Computed values

[Stillinger-Weber (force field)] Cd4HgS5 (R3m) (remark: without LO-TO splitting): top optical phonon = 380 cm⁻¹
[PBE+D3(BJ)] HfTiS2Se2 (P2/m, No. 10) (remark: without LO-TO splitting): top optical phonon = 327 cm⁻¹
[DFT-PBEsol] GaAlNP (P3m1, No. 156) (remark: without LO-TO splitting): top optical phonon = 543 cm⁻¹
[PET-MAD-S 1.6+D3(BJ) (machine-learned potential)] InGaSe2 (P63mc) (remark: without LO-TO splitting): top optical phonon = 269 cm⁻¹